Calculations on cadmium metastannate (R3c, rhombohedral) with DFT-PBEsol yield a lowest optical phonon at the zone centre (negative if imaginary) of 93.41 cm⁻¹.

Calculations on SrPdTe (I41md) with PET-OMAD-S (machine-learned potential) yield a lowest optical phonon at the zone centre (negative if imaginary) of 48.18 cm⁻¹.

Calculations on Ti4CrPd3 (P4/mmm) with MACE-MPA-0 (machine-learned potential) yield a lowest optical phonon at the zone centre (negative if imaginary) of 56.55 cm⁻¹.

With DFT-PBEsol, we obtain for GaAlSe$_3$ (R3c, rhombohedral) a lowest optical phonon at the zone centre (negative if imaginary) of 81.48 cm⁻¹.

Calculations on La4As2TeS (Imma) with DFT-PBEsol yield a lowest optical phonon at the zone centre (negative if imaginary) of 67.60 cm⁻¹.

With DFT-PBEsol, we obtain for Rh$_4$CuAl$_5$ (P4/mmm, tetragonal) a lowest optical phonon at the zone centre (negative if imaginary) of 78.65 cm⁻¹.

With PET-OMat-S (machine-learned potential), we obtain for cesium copper tribromide (I4/mmm, tetragonal) a lowest optical phonon at the zone centre (negative if imaginary) of 19.36 cm⁻¹.

Calculations on Hf$_4$VGa$_3$ (I4/mcm, tetragonal) with DFT-PBEsol yield a lowest optical phonon at the zone centre (negative if imaginary) of 43.76 cm⁻¹.

Calculations on RhPt2Zn (I4/mmm) with DFT-PBEsol yield a lowest optical phonon at the zone centre (negative if imaginary) of 79.43 cm⁻¹.

Calculations on Mo$_8$Cr (I4/mmm, tetragonal) with SevenNet-l3i5 (machine-learned potential) yield a lowest optical phonon at the zone centre (negative if imaginary) of 92.08 cm⁻¹.

Calculations on MgPbSSe (P-6m2, hexagonal) with SevenNet-0 (machine-learned potential) yield a lowest optical phonon at the zone centre (negative if imaginary) of 26.40 cm⁻¹.

With MACE-MPA-0 (machine-learned potential), we obtain for RbNa$_2$H$_3$ (Immm, orthorhombic) a lowest optical phonon at the zone centre (negative if imaginary) of 73.32 cm⁻¹.